First-principles data

* YbNbO4 in I41/amd, No. 141: PET-OMat-S (machine-learned potential) wavenumber of the lowest-lying optical phonon at the Brillouin zone centre (negative if imaginary) 62.18 cm-1
* C6H2F4O2 in P21/c: HSE06+D3(BJ) wavenumber of the lowest-lying optical phonon at the Brillouin zone centre (negative if imaginary) 31.73 cm-1
* Sc2Ir in I4/mcm, No. 140: PET-OMAD-S (machine-learned potential) wavenumber of the lowest-lying optical phonon at the Brillouin zone centre (negative if imaginary) 101.4 cm-1
* Cu4Co3IrTe8 in R-3m, No. 166: SevenNet-l3i5 (machine-learned potential) wavenumber of the lowest-lying optical phonon at the Brillouin zone centre (negative if imaginary) -66.77 cm-1
* YCrRh6 in P4/mmm, No. 123: GGA-PBEsol wavenumber of the lowest-lying optical phonon at the Brillouin zone centre (negative if imaginary) 88.62 cm-1
* MoCoGe in Pnma, No. 62: PET-OMat-S (machine-learned potential) wavenumber of the lowest-lying optical phonon at the Brillouin zone centre (negative if imaginary) 111.5 cm-1
* Al3N2Sb in Immm, No. 71: GGA-PBEsol wavenumber of the lowest-lying optical phonon at the Brillouin zone centre (negative if imaginary) -109.7 cm-1
* C4H5BrN2O in P-1, No. 2, at 2 GPa: rVV10 wavenumber of the lowest-lying optical phonon at the Brillouin zone centre (negative if imaginary) 44.30 cm-1